{"formula": "HfZr2N3", "sg": "P-6m2", "xc": "optB88-vdW", "electronic DOS in a window of about ±0.4 eV centered on the Fermi energy [states/eV per atom]": 0.255}
{"formula": "SnSiC₂", "sg": "P3m1", "case": "substitutional P impurity at the Si site (PSi) (site 1 of 2), 1 of 8 replaced", "xc": "PBEsol", "remark": "doubtful", "ΔE_sub [eV]": 1.85}
{"formula": "yttrium niobate", "sg": "P2₁", "case": "(100) surface plane, 10.2 Å thick film", "xc": "PBE", "VBM depth below vacuum [eV]": 6.57}
{"formula": "covellite copper(II) sulfide", "sg": "P6₃/mmc", "case": "substitutional Br impurity at the S site (BrS) (4-fold site), 16.7% Br-doped", "xc": "revTPSS", "remark": "doubtful", "electronic DOS in a window of about ±0.4 eV centered on the Fermi energy [states/eV per atom]": 0.547}